Simulation summary

compound, space group, system, theory, remark, result
TiInO3, "R3c, #161", -, MACE-MPA-0 (machine-learned potential), doubtful: the cell and its end members may not have kept one structure, mixing enthalpy with respect to R-3c Ti2O3 and R-3c In2O3 54.82 meV/atom
TiMoN2(10-10) surface, "P-3m1, #164", 4.9 Å film, DFT (PBEsol), -, surface energy γ 2.13 J m-2
Ti2CO, "R-3m, #166", "N(i)^{0}, 28-atom cell", DFT (PBEsol), -, N(E) within ~0.4 eV of EF 0.336 states/eV per atom
NaGdSSe(11-20) surface, "R3m, #160", 8.1 Å film, DFT (PBEsol), -, surface energy γ 0.78 J m-2
FeCoNi(100) surface, "Imm2, #44", 6.2 Å film, DFT (PBE), -, work function 4.33 eV
Pt2Si (diplatinum silicide), "I4/mmm, #139", "(100) surface, 5.9 Å film", DFT (PBEsol), -, average nearest-neighbor distance ⟨dNN⟩ 2.417 Å; geometric slab thickness excluding atomic radii 3.935 Å; shortest interatomic distance 2.406 Å
MgSc2Ga2(100) surface, "P4/mbm, #127", 10.9 Å film, DFT (PBEsol), doubtful, N(E) within ~0.2 eV of EF 0.899 states/eV per atom
CoNi2Si6, "P-3m1, #164", -, DFT (PBE), -, N(E) within ~0.4 eV of EF 0.203 states/eV per atom